Calculated properties

monoclinic nickel zirconium telluride (NiZr2Te4) (space group #12)
functional: r²SCAN
density: 6.00 g/cc
decomposition energy ΔE_d (compound minus competing phases): 6 meV/atom
energy of cohesion: 4.50 eV atom⁻¹
N(E_F): 0.04 per eV per atom

triclinic Tl13Sb5O2 (space group #2)
functional: r²SCAN
density: 8.93 g/cc
decomposition energy ΔE_d (compound minus competing phases): 17 meV/atom
energy of cohesion: 2.54 eV atom⁻¹
N(E_F): 0.06 per eV per atom

Ta3Nb2S2 (space group I4/mmm)
functional: r²SCAN
density: 10.82 g/cc
energy of cohesion: 6.76 eV atom⁻¹
N(E_F): 0.442 per eV per atom

tetragonal MoAlZn2Mg12Te16 (space group #121)
functional: r2SCAN+rVV10
remark: the magnetic order is undecided
total magnetic moment per atom: 0.16 Bohr magnetons per atom

triclinic Zr15Hf4ScLiO39 (space group #1), (001) face
functional: r²SCAN
surface energy per unit area: 1.27 J/m2

alpha-HfSrSe3
functional: r2SCAN+rVV10
calculated energy gap: 1.37 eV

orthorhombic barium lanthanum gallium oxide (BaLaGa3O7) (space group #35)
functional: HSE06
calculated smallest valence-to-conduction band separation at the same k-point: 5.12 eV
calculated electronic band gap E_g with SOC included: 5.10 eV

triclinic Zr3O3N2 (space group #2), (101) face
functional: r²SCAN
surface energy per unit area: 1.06 J/m2

Co7Ni3 (space group Amm2)
functional: r²SCAN
formation energy per atom: 0.00 eV atom⁻¹

tetragonal ordered CuGa0.75Al0.25Te2 (space group #81)
functional: r2SCAN+rVV10
V/N: 27.0 Å^3/atom

SnSe5 (space group C2/m)
functional: HSE06
calculated energy gap: 0.78 eV

hexagonal Au17Zr36C18P (space group #187)
functional: r²SCAN
incompressibility: 156 GPa

GeSi4H2 (space group Cmcm)
functional: r2SCAN+D4
V/N: 17.8 Å^3/atom

orthorhombic Ba3BeO5 (space group #28)
functional: PBEsol, with faces that a learned potential relaxed and DFT didn't
E_form of a 5 nm particle from MLFF-relaxed slabs not re-relaxed in DFT: -2.293 eV atom⁻¹

Ag2CuReO4Te (space group P212121)
functional: r²SCAN
V/N: 21.1 Å^3/atom

OsSi2P4 (space group P21)
functional: r²SCAN
incompressibility: 150 GPa

TmMg2SbN4 (space group P2/c)
functional: r2SCAN+rVV10
remark: 4f moments left out
total magnetic moment per atom: 0.00 Bohr magnetons per atom

triclinic TeSe (space group #1), (100) face
functional: r2SCAN+rVV10
surface energy per unit area: 0.25 J/m2

AgZn6AlTe2S6 (space group Fmm2)
functional: r²SCAN
formation energy per atom: -0.81 eV atom⁻¹

monoclinic manganese boride (MnB3) (space group #12)
functional: r²SCAN
density: 4.79 g/cc
energy of cohesion: 5.62 eV atom⁻¹
N(E_F): 0.169 per eV per atom

BaGaAsO (space group Cmcm)
functional: r2SCAN+rVV10
formation energy per atom: -1.69 eV atom⁻¹

orthorhombic Y-Ni-Al compound Y5Ni10Al2 (space group #44), compare: mixture
functional: RPBE against the same mixture relaxed again
RPBE formation energy with respect to the mixture of competing phases: 50 meV/atom

MgAl2Te4 (space group I-4)
functional: r2SCAN+rVV10
density: 4.32 g/cc
decomposition energy ΔE_d (compound minus competing phases): -18 meV/atom
energy of cohesion: 3.43 eV atom⁻¹

SiS2 (space group P21/c)
functional: r2SCAN+rVV10
density: 2.23 g/cc
decomposition energy ΔE_d (compound minus competing phases): -460 meV/atom
energy of cohesion: 4.41 eV atom⁻¹
experiment: SiS2 (Ibam): cohesive energy = 4.21 eV per atom (heats of formation); SiS2 (orthorhombic, Ibam): density = 2.02 g/cm³